Hf2TaNbC4 (I4/mmm) / TPSS / density of states within about 0.2 eV of the Fermi energy: 0.290 states/eV per atom
SrAlZn2Si2 (P-3m1) / optB86b-vdW / density of states within about 0.2 eV of the Fermi energy: 0.302 states/eV per atom
La3C (R-3m) / HSE06 / density of states within about 0.2 eV of the Fermi energy: 0.908 states/eV per atom / ⟨vF⟩: 2.809 10⁵ m/s
CaZn2Al (R-3m) / rev-vdW-DF2 / density of states within about 0.2 eV of the Fermi energy: 0.445 states/eV per atom / ⟨vF⟩: 7.010 10⁵ m/s
Ta4N3 (I4/mmm) / r2SCAN / density of states within about 0.2 eV of the Fermi energy: 0.276 states/eV per atom
fluorite-type CoSi2, +2% (111) biaxial strain, out-of-plane dimension fixed / HSE06 / density of states within about 0.2 eV of the Fermi energy: 0.274 states/eV per atom / ⟨vF⟩: 9.390 10⁵ m/s
BaAsSi (P-6m2) / sX-LDA / density of states within about 0.2 eV of the Fermi energy: 0.387 states/eV per atom / ⟨vF⟩: 7.742 10⁵ m/s
ZrAgInSn (Pmmm) / vdW-DF-cx / density of states within about 0.2 eV of the Fermi energy: 0.371 states/eV per atom / ⟨vF⟩: 6.169 10⁵ m/s
ScVB4 (P6/mmm) / r2SCAN / density of states within about 0.2 eV of the Fermi energy: 0.197 states/eV per atom / arithmetic mean of the Voigt and Reuss shear moduli: 245.4 GPa / modulus of elasticity (Hill average): 548.7 GPa / elastic stiffness coefficient c11: 623.4 GPa / elastic stiffness coefficient c12: 59.80 GPa / elastic stiffness coefficient c13: 91.69 GPa
La2RhGa (P4/mmm) / r2SCAN / density of states within about 0.2 eV of the Fermi energy: 0.760 states/eV per atom / ⟨vF⟩: 4.228 10⁵ m/s / orientationally averaged unscreened plasma frequency: 4.476 eV / unscreened plasma energy in the basal plane: 4.202 eV / Drude plasma energy ħω_p along the c axis: 4.981 eV / mean ρ0 × λ over crystal directions: 12.49 10⁻¹⁶ Ω m²
Ir2ZnGe (Fm-3m), on the lattice of Ni2ZnGe / rev-vdW-DF2 / density of states within about 0.2 eV of the Fermi energy: 0.362 states/eV per atom / ⟨vF⟩: 4.011 10⁵ m/s
Ti2Mo3WC3 (P3m1) / SOGGA / density of states within about 0.2 eV of the Fermi energy: 0.501 states/eV per atom
Zr2N (P-3m1) / SCAN / density of states within about 0.2 eV of the Fermi energy: 0.911 states/eV per atom / ⟨vF⟩: 2.707 10⁵ m/s
Mg2YN (R-3m) / HSE12+SOC / density of states within about 0.2 eV of the Fermi energy: 0.238 states/eV per atom / ⟨vF⟩: 4.087 10⁵ m/s
Y2IrSi (Amm2), +2% strain along [001], no Poisson relaxation / AM05 / density of states within about 0.2 eV of the Fermi energy: 0.736 states/eV per atom / ⟨vF⟩: 2.959 10⁵ m/s
CuPd5As (P4/mmm) / PBEsol / density of states within about 0.2 eV of the Fermi energy: 0.563 states/eV per atom / arithmetic mean of the Voigt and Reuss shear moduli: 58.91 GPa / modulus of elasticity (Hill average): 159.3 GPa / elastic stiffness coefficient c11: 240.4 GPa / elastic stiffness coefficient c12: 140.8 GPa / elastic stiffness coefficient c13: 156.3 GPa